We ran HSE06 on BaLuP2O8 (P-3m1) (+2% biaxial strain in the (0001) plane, other dimensions held) and found that its theoretical band gap is 0.00 eV.

When fluorite-type iron disilicide (biaxially strained by +1.5% in the (111) plane, cell otherwise fixed) is calculated with HSE06, the theoretical band gap is 0.00 eV. When unstrained FeSi2 (β, orthorhombic, Cmce) is measured, the band gap is 0.87 eV (298 K, direct).

We ran r2SCAN on PbHgAg2S2Te2 (C2, no. 5) (uniaxial strain ∥ [010]: +2%, transverse dimensions constant) and found that its theoretical band gap is 0.00 eV.

We ran SCAN+rVV10 on silicon disulfide (SiS2) (I4/mcm, no. 140) and found that its theoretical band gap is 3.09 eV.

We ran HSE12 on GaHgTiMg (Pmmm, no. 47) and found that its theoretical band gap is 0.00 eV.

We ran mBJ on CuGeF4 (C2/c) (at 9 GPa) and found that its theoretical band gap is 2.68 eV.

We ran HISS on C30H36Br2N2O4 (P-1, no. 2) and found that its theoretical band gap is 2.87 eV.

When BiZrTi (P4/nmm, no. 129) is calculated with PBEsol+DMFT, the theoretical band gap is 0.00 eV.